Computed values

Sr<sub>4</sub>La<sub>2</sub>AlInO<sub>2</sub> (space group I4/mmm)
functional: HSE06
K<sub>0</sub>: 52 GPa

ordered CuTe<sub>0.5</sub>S<sub>0.5</sub> (space group Cmc2<sub>1</sub>)
functional: PBEsol
K<sub>0</sub>: 59 GPa

CaGeO<sub>2</sub>S (space group P4mm)
functional: MACE-MPA-0 (machine-learned potential)
K<sub>0</sub>: 93 GPa

In5AlN4As2 (space group P3m1)
functional: PBEsol
K<sub>0</sub>: 98 GPa

Ag2Cu3Al2 (space group C2/m)
functional: HSE06
K<sub>0</sub>: 112 GPa

V<sub>2</sub>IrC (space group R-3m)
functional: PBEsol
K<sub>0</sub>: 295 GPa

MoRu<sub>3</sub>Ge<sub>2</sub> (space group P4/mmm)
functional: HSE12s
K<sub>0</sub>: 288 GPa

YAgSe<sub>2</sub> (space group P-3m1)
functional: PBEsol
K<sub>0</sub>: 68 GPa

TaW<sub>4</sub>Ti (space group Cmm2)
functional: MACE-MPA-0 (machine-learned potential)
K<sub>0</sub>: 227 GPa

Ba<sub>3</sub>Sr<sub>2</sub>CaF<sub>6</sub> (space group C2/m)
functional: SevenNet-l3i5 (machine-learned potential)
remark: doubtful: it relaxed to a cell whose proportions differ from the given one's by over 8%
K<sub>0</sub>: 43 GPa

ordered AlAs<sub>0.5</sub>Sb<sub>0.5</sub> (space group C222)
functional: PBEsol
K<sub>0</sub>: 62 GPa

CsAsTe<sub>2</sub> (space group R3m)
functional: PET-MAD-S 1.6+D3(BJ) (machine-learned potential)
K<sub>0</sub>: 31 GPa

AuSbO4 (space group I-4)
functional: PET-MAD-S 1.6 (machine-learned potential)
K<sub>0</sub>: 45 GPa

HfIrAu2 (space group P4/mmm)
functional: PBEsol
K<sub>0</sub>: 216 GPa

SrIrRhO<sub>6</sub> (space group P312)
functional: MACE-MPA-0 (machine-learned potential)
K<sub>0</sub>: 80 GPa

TiIr4Al3 (space group I4/mmm)
functional: PET-OMat-S (machine-learned potential)
K<sub>0</sub>: 225 GPa

Eu<sub>4</sub>AgAs (space group Cmmm)
functional: HSE06+D3(BJ)
K<sub>0</sub>: 28 GPa

SnHf<sub>2</sub>SiO<sub>8</sub> (space group Cmmm)
functional: PBEsol
K<sub>0</sub>: 230 GPa

Cs<sub>2</sub>KRbS<sub>2</sub> (space group P-4m2)
functional: HSE03+SOC
K<sub>0</sub>: 16 GPa

ordered Sr<sub>0.5</sub>Ca<sub>0.5</sub>Au (space group Fm-3m)
functional: PET-MAD-S 1.6 (machine-learned potential)
K<sub>0</sub>: 47 GPa

CdIn<sub>4</sub>Sb<sub>4</sub>Se (space group R3m)
functional: SevenNet-l3i5 (machine-learned potential)
K<sub>0</sub>: 39 GPa

Co<sub>2</sub>AuCu (space group P4/mmm)
functional: PET-OMat-S (machine-learned potential)
K<sub>0</sub>: 167 GPa

YNi<sub>4</sub>Ge (space group Cmmm)
functional: MACE-MPA-0 (machine-learned potential)
K<sub>0</sub>: 149 GPa

SrSn2Br5Cl (space group Cm)
functional: PET-OMAD-S (machine-learned potential)
K<sub>0</sub>: 17 GPa